Within ωB97M-V/SMD//B3LYP-D4, the third transition state in the aqueous cleavage of the Si-N bond of Si(NHSiH3)(OH)2-NHSiH3 (a cluster model of silicon nitride) by water (helped by NH3) (3 further explicit waters, etchant at 1 mol/L, associative path; at this point: Si-N breaks) is found to have a Si-N Wiberg bond order (bond to the leaving group) of 0.22, an intrinsic atomic orbital charge on the central Si of 1.82 e and an intrinsic atomic orbital charge on the leaving N of -0.97 e. a single Cu adatom on Ta(110) with Si in a quarter of its top layer was studied in transition-state theory on PBEsol with r2SCAN+rVV10's prefactor (remark: not checked against measurements; probably depends on the cell's size; the added element's arrangement is assumed; the prefactor is assumed, and may be tenfold off), where its rate per path of exchange with a surface atom (25 °C) equals 64 s⁻¹, its rate per path of exchange with a surface atom (100 °C) equals 9500 s⁻¹, its rate per path of exchange with a surface atom (250 °C) equals 2.8e+06 s⁻¹ and its rate per path of exchange with a surface atom (400 °C) equals 6.6e+07 s⁻¹. the aqueous cleavage of the Hf-O bond of Hf(OH)3-OY(OH)2(H2O) (a cluster model of doped or mixed HfO2) by HF with H3O⁺ (3 further explicit waters, etchant at 1 mol/L, its parts already together, a path on which the metal first binds the new group) was studied in B3LYP-D4/C-PCM (remark: this method missed its lab check; the metal has fewer neighbors than in many solids, so may react far more easily than its film; the metal may hold too few waters; ωB97M-V's barriers on metals are below measured ones; forms with a further bridge, which can be much lower, were left out), where its Gibbs energy rise at 25 °C (between the two points that set ωB97M-V's barrier) equals 27.7 kJ/mol. cleavage of the In-O bond of an In(OH)2(H2O)-OSn(OH)3 model cluster (oxide of In, Ga, Zn or Sn, e.g. IGZO, ITO) by the anion HF2⁻ in water (3 added explicit waters, c(etchant) = 1 mol/L, via initial addition of the new group to the metal) was studied in r2SCAN-D4/SMD//B3LYP-D4 (remark: this method missed its lab check; the metal has fewer neighbors than in many solids, so may react far more easily than its film; the metal may hold too few waters; ωB97M-V's barriers on metals are below measured ones; forms with a further bridge, which can be much lower, were left out), where its Gibbs energy barrier at 25 °C (largest rise from the reactants or any minimum reached first) equals 51.7 kJ/mol and its log10 of the Eyring rate per bond in s⁻¹ (25 °C, 1 mol/L of etchant) equals 3.7. Within BEEF-vdW on rescaled rev-vdW-DF2 geometries, H absorbed interstitially below the ferromagnetic Ni(111) surface (hydrogen overlayer of 10.5 atoms/nm² (5 per cell), most loosely bound atom at its most stable interstitial site within a depth of 2.15 Å, others left adsorbed) (remark: the same calculation in rev-vdW-DF2 missed its lab check on pure metals) is found to have an energy relative to H on the surface of 0.56 eV. Within harmonic transition-state theory on RPBE//rev-vdW-DF2, the reaction Co(acac)2* → Co(CH3C(O)CHC(CH2)O)(acac)* + H* on Si-terminated CoSi2(111) precovered with 2.7 acac per nm² (1.49 nm² cell, acac: acetylacetonate) (remark: an adsorbed state may be short-lived; the barrier may be far too high, as the path may not begin at the reactant's lowest pose; the surface itself rearranges; the layer rearranges into a higher form than its reference, and a lower one may exist; the search may have missed a lower arrangement of the layer; may be too fast, as any rise to the separated fragments isn't counted; the reactant is unbound in this method, so this means little) is found to have a log10 of the forward rate constant in s⁻¹ (200 °C) of -13.7, a log10 of the forward rate constant in s⁻¹ (300 °C) of -9.1 and a log10 of the forward rate constant in s⁻¹ (400 °C) of -5.9. Within PBE0-D3(BJ)//ωB97X-D3(BJ), the gas-phase dissociation Co(CO)(NO)(PMe3) → Co(CO)(PMe3) + NO (remark: not checked against measurements) is found to have a bond dissociation energy at 0 K of 2.02 eV. interfacial diffusion of Nb along the Ti-terminated Rh(111)–TiN(111) coincidence boundary (domain-matched at 16:13 surface unit cells, 13.9° twist, TiN carrying strains of -0.4% and -0.4%) was studied in DFT-r2SCAN (remark: this method missed its lab check; an idealized interface; metastable, as the host can rebuild around the defect), where its activation energy including any defect formation (along [-101]) equals 3.25 eV, its activation energy including any defect formation (along [1-21]) equals 3.25 eV, its activation energy in the easiest direction minus the bulk's equals -0.43 eV and its activation energy in the easiest direction minus the bulk's, plus the segregation energy equals -0.24 eV. Sn on As's site in Al8SbAs7 (F-43m) (an ordered alloy, on the 24g site with 4 Al neighbours at a mean 2.47 Å, with the pure elements as reservoirs) was studied in DFT-HSE06 (remark: not checked against measurements), where its formation energy with Fermi level in mid gap equals 2.50 eV, its most stable charge with Fermi level in mid gap equals -1 e, its formation energy with Fermi level at valence band top (charge +1) equals 2.30 eV, its formation energy with Fermi level at valence band top (charge 0) equals 2.58 eV and its formation energy with Fermi level at valence band top (charge -1) equals 3.33 eV. A H_i center in B3 AlAs (total spin moment of 1 μB in the 0 charge state and 0 μB in the -1 charge state) was studied in DD-r2SCAN + one-dimensional multiphonon theory with HSE06 coupling (remark: one charge is never the lowest (negative U); from an extrapolated curve; other routes probably dominate; such values missed their lab check badly, and real capture can be far faster), where its direct multiphonon capture cross-section at 300 K (hole capture at charge -1) equals 2.5e-17 cm². Ti–O bond cleavage in Ti(OH)F2-OTi(OH)3 (a cluster model of TiO2) by HF in aqueous solution (3 added explicit waters, c(etchant) = 1 mol/L, via initial addition of the new group to the metal) was studied in ωB97M-V/SMD//B3LYP-D4 (remark: this method missed its lab check; no saddle was found, so a constrained structure stands in for it; includes the metal's uptake of water; the metal may hold too few waters; forms with a further bridge, which can be much lower, were left out), where its Gibbs energy of the second transition state relative to the separated reactants (Ti-O breaks, 25 °C) equals -7.4 kJ/mol. Within ωB97M-V/SMD//B3LYP-D4 with no outer waters, [Ti(C3H2O4)(H2O)4]⁺(aq) (octahedral, doublet, ligand bound by 2 carboxyl O; ligand, in any protonation state: malonate) is found to have a HOMO energy of -8.815 eV, a LUMO energy (may be a diffuse state) of 0.403 eV, a continuum solvation energy of -543.7 kJ/mol and a dipole moment (about the center of mass) of 26.47 D.